First-principles data

ordered Sn₀.₅Si₁.₅GeC (No. 25), [010] axis strained uniaxially by -0.75%
functional: LDA
density of states within about 0.2 eV of the Fermi energy: 0.240 states/eV per atom

rock-salt GaN (No. 225)
functional: r²SCAN
total energy per atom referenced to the wurtzite (B4) structure: 405.2 meV per atom

ZrCrN2 (P-3m1)
functional: MACE-MPA-0 (machine-learned potential)
remark: not the ground state
atomic volume: 10.8 Å^3/atom

W2S3Te (Pmc21), -2.4% uniaxial strain along [100]
functional: PBE+D3(BJ)
direction-averaged hole mass m_h (harmonic mean): 0.932 mₑ
ΔE vs. the undeformed cell: 7.854 meV per atom
axial stress under uniaxial loading (tensile positive): -5.521 GPa

CuMnAs (No. 25), (001) plane strained biaxially by +0.5%
functional: GGA-PBEsol
lattice constant a: 3.643 Å
length of lattice vector b: 3.761 Å
c: 6.024 Å
crystal density: 7.782 g/cm^3
average nearest-neighbor distance: 2.442 Å
shortest center-to-vertex distance in the As coordination polyhedron: 2.418 Å

SnS₂, two-dimensional crystal
functional: HSE
calculated bandgap energy: 2.37 eV

Hf₅NbN₆ (No. 12), under biaxial strain of +1.5% in the (001) plane, other dimensions fixed
functional: LDA
density of states within about 0.4 eV of the Fermi energy: 0.305 states/eV per atom

Mg₃STe₂ (No. 119)
functional: B3LYP
calculated bandgap energy: 3.33 eV

CoNiSi2 (Pmn21), -2% biaxial strain in the (100) plane
functional: PET-OMat-S (machine-learned potential)
ΔE vs. the undeformed cell: 3.216 meV per atom
average in-plane normal stress (+ tensile, − compressive): -1.882 GPa

K2Fe2Ge2O7 (Cm)
functional: PBE+U
largest local spin magnetic moment μ_spin: 3.750 μB

ordered TaWSe₃.₅Te₀.₅ (No. 1), [001] axis strained uniaxially by +2.4%
functional: rev-vdW-DF2
calculated bandgap energy: 0.00 eV

ZrSi₂ (No. 63), (001) plane strained biaxially by +1.2%
functional: GGA-PBE
maximum distance from Zr to its first-shell neighbors: 3.027 Å
strain perpendicular to the (001) plane: -0.622 %